{"compound": "La8Sb2Te4SeS", "space_group": "C2/m", "method": "PET-MAD-S 1.6 (machine-learned potential)", "shear sound speed (polycrystalline) [km s⁻¹]": 2.131, "Debye temperature from elastic constants [K]": 221.9}
{"compound": "Ge3Si8C", "space_group": "Cm", "system": "neutral Ge vacancy (next to 1 C), supercell size: 36 atoms", "method": "DFT-r2SCAN", "N(E) within ~0.4 eV of EF [states/eV per atom]": 0.153}
{"compound": "NiAs-type PtSn", "system": "Pt-site Lu, substitution level 1/16", "method": "HISS", "N(E) within ~0.4 eV of EF [states/eV per atom]": 0.321}
{"compound": "MnSnSe4", "space_group": "P-1", "method": "BEEF-vdW", "net magnetic moment μ [Bohr magnetons per atom]": 0.47}